formula  symmetry  case  theory  remark  result
hafnium titanate (HfTiO4)  P-1  Nb substituting for Ti  r²SCAN with HSE06 band edges  -  classical barrier height Eb for nonradiative h⁺ capture at q = 0 4.02 eV
6H-BTO  -  Ti self-interstitial  r²SCAN with HSE06 band edges  further charges may be stable; The perfect crystal gains by a distortion that a defect or a carrier set off in another calculation, so it is probably unstable at 0 K, and these numbers are for the undistorted form  classical barrier height Eb for nonradiative h⁺ capture at q = +3 1.65 eV
gallium niobate (GaNbO4)  C2/m  Cl substituting for O, lattice site 4i, frac. coords [0.14, 0, 0.02]  r²SCAN with HSE06 band edges  -  classical barrier height Eb for nonradiative h⁺ capture at q = 0 4.35 eV
Bi6SeO12  R-3  O self-interstitial  r²SCAN with HSE06 band edges  -  classical energy barrier to non-radiative electron capture by the defect in charge state 0 0.30 eV
Bi3ScO6  R-3  Bi on Sc's site, site 3a at 0 0 0  r²SCAN with HSE06 band edges  further charges may be stable  classical energy barrier to non-radiative electron capture by the defect in charge state +2 0.19 eV; free-to-bound emission peak (radiative electron capture, initial q = +2) 0.91 eV
Li2HfO3  C2/c  interstitial O  r²SCAN with HSE06 band edges  -  classical energy barrier to non-radiative electron capture by the defect in charge state -1 0.13 eV; free-to-bound emission peak (radiative electron capture, initial q = -1) 0.94 eV; photoluminescence linewidth at 300 K for recombination of a conduction-band electron with the defect in charge state -1 0.88 eV
wollastonite-type calcium metagermanate  -  La substituting for Ca, lattice site 2i, frac. coords [0.26, 0.43, 0.71]  r²SCAN with HSE06 band edges  -  classical barrier height Eb for nonradiative h⁺ capture at q = 0 0.50 eV; photoluminescence peak energy for radiative recombination of a valence-band hole with the defect in charge state 0 2.18 eV
YRbO2  R-3m  O self-interstitial  r²SCAN with HSE06 band edges  further charges may be stable  classical barrier height Eb for nonradiative h⁺ capture at q = -2 0.60 eV
brannerite-type cadmium metavanadate  -  O self-interstitial  r²SCAN with HSE06 band edges  -  classical energy barrier to non-radiative electron capture by the defect in charge state +1 0.43 eV
cubic STO  -  Hf substituting for Sr  DD-RSH-CAM  further charges may be stable; The perfect crystal gains by a distortion that a defect or a carrier set off in another calculation, so it is probably unstable at 0 K, and these numbers are for the undistorted form  classical barrier height Eb for nonradiative h⁺ capture at q = +1 2.02 eV